Calculated properties

We ran RPBE + harmonic transition-state theory on rescaled rev-vdW-DF2 geometries and vibrations on inward diffusion of N at the stepped Ir(211) surface (the most weakly bound atom of an adsorbed layer of 5.5 N atoms/nm² (4 per cell), with the others left on the surface, from its most stable site on the surface to that up to 2.15 Å deep) (remark: not checked against measurements; metastable, as a structure with two adatoms bonded lies lower) and found that its decadic logarithm of the 200 °C rate coefficient in s⁻¹ is -10.5, its decadic logarithm of the 300 °C rate coefficient in s⁻¹ is -6.4 and its decadic logarithm of the 400 °C rate coefficient in s⁻¹ is -3.6. We ran HSE06 hybrid DFT on gallium on the arsenic site near the HfO₂/GaAs(110) interface (3.1 Å into the GaAs from interface 1, the upper (110) face of GaAs against HfO2, at a site bonded to 4 Ga) (remark: one site in one model) and found that its net magnetic moment (spin only) in charge state 0 is 0.00 μ_B, its nearest-neighbour distance of the Ga atom (Ga–Ga), q = 0 is 2.382 Å and its IAO charge on the gallium atom (q = 0) is -0.02 e. We ran optB88-vdW//rev-vdW-DF2 on the reaction Pt(MeCp)(CH3)3(g) + 26 O3(g) → Pt(s) + 9 CO2(g) + 26 O2(g) + 8 H2O(g) (remark: this method missed its lab check, putting depositions too far uphill) and found that its E_elec(products) − E_elec(reactants) is -90.37 eV, its Δ_rG at 200 °C, p_i = 1 bar for every gas is -100.69 eV, its Δ_rG at 300 °C, p_i = 1 bar for every gas is -102.94 eV and its Δ_rG at 400 °C, p_i = 1 bar for every gas is -105.13 eV. When the etch step (*N)2(*NH)Si(SH) + HF(g) → (*N)2SiF(SH) + *NH2 (HF breaking the Si-N back bond (to *NH)) on (0001) surface of β-Si₃N₄ terminated by NH₂ (6.0 nm⁻²) and NH (6.0 nm⁻²) (1.50 nm² cell) is calculated with RPBE//r2SCAN+rVV10 (remark: not checked against measurements; the path runs on past a lower adduct), the relative energy of the product (separated reactants = 0) is 1.80 eV.